[r2SCAN+rVV10 and r2SCAN] monoclinic iron tantalum sulfide (FeTa₂S₆) in Cm (remark: signs depend on the cell's orientation): e11 coefficient = 0.58 C/m², e12 coefficient = -0.57 C/m², e13 coefficient = 0.03 C/m², e15 coefficient = 0.00 C/m², e24 coefficient = -0.02 C/m², e26 coefficient = -0.59 C/m²
[r2SCAN meta-GGA] tetragonal YIn(AsO₄)₂ in I4̄m2 (remark: signs depend on the cell's orientation): e15 coefficient = 0.06 C/m², e31 coefficient = 0.05 C/m²